First-principles data

We ran vdW-DF3-opt1 on AlCu3Ag4 (R3m) and found that its DOS within ~0.4 eV of EF is 0.288 states/eV per atom. We ran DFT (PBEsol) on Pb substituting for Sc in NiAs-type ScTe (P63/mmc) (1 in 24) and found that its DOS within ~0.4 eV of EF is 0.774 states/eV per atom. When CuFeS2 (copper iron disulfide) (I-42d) is calculated with WC (remark: not the ground state; doubtful), the DOS within ~0.4 eV of EF is 0.826 states/eV per atom. When neutral aluminum on the gallium site (4-fold site) in Al4Ga3ZnCa2 (P-4m2) (30-atom supercell) is calculated with DFT (PBEsol), the DOS within ~0.4 eV of EF is 0.270 states/eV per atom.